DFT results

When NbOF in Pmmm, orthorhombic is calculated with r2SCAN meta-GGA, the formation energy is -2.7 eV per atom. When NiCu4P3 in Cc (no spin) is calculated with r2SCAN+rVV10, the formation energy is -0.1 eV per atom. We ran r2SCAN meta-GGA on ordered Mg0.25Zn0.75Se in Pmn21, orthorhombic and found that its formation energy is -1.0 eV per atom. We ran r2SCAN+rVV10 on ordered In0.5Ga0.5Se in R3m, rhombohedral and found that its formation energy is -0.6 eV per atom. When Ti3Ru2O10 in P42/mnm, tetragonal is calculated with r2SCAN+U, the formation energy is -2.5 eV per atom. When KAlBi in Pbcm is calculated with r2SCAN meta-GGA, the formation energy is -0.3 eV per atom. We ran r2SCAN meta-GGA on VMoC in Pca21, orthorhombic and found that its formation energy is -0.4 eV per atom. When Y2MgO4 in Pbam, orthorhombic is calculated with r2SCAN meta-GGA, the formation energy is -3.5 eV per atom. When Mo2FeCoPt4 in P4/mmm is calculated with r2SCAN meta-GGA, the formation energy is -0.3 eV per atom. We ran r2SCAN meta-GGA on SrTaCu2As3 in P21/c and found that its formation energy is -0.6 eV per atom. When Ti5C2S in Cmcm, orthorhombic is calculated with r2SCAN meta-GGA, the formation energy is -1.0 eV per atom. We ran r2SCAN meta-GGA on PrMn2Si2 in I4/mmm, tetragonal and found that its formation energy is -0.6 eV per atom. We ran r2SCAN meta-GGA on Ti5Co5Sn2C3 in I4/mmm, tetragonal and found that its formation energy is -0.6 eV per atom. We ran r2SCAN+rVV10 on Cu6Ga3P10 in P-4m2, tetragonal (non-spin-polarized) and found that its formation energy is -0.1 eV per atom. When BaY3Si2 in Pbcm, orthorhombic is calculated with r2SCAN meta-GGA, the formation energy is -0.6 eV per atom. When Ag2HfGeO5 in Pnma is calculated with r2SCAN meta-GGA, the formation energy is -1.8 eV per atom.